First-principles data

Task: estimate the DFT-PBEsol result for BaCaTa2O6 (I-42m).
Answer: formation energy -2.93 eV per atom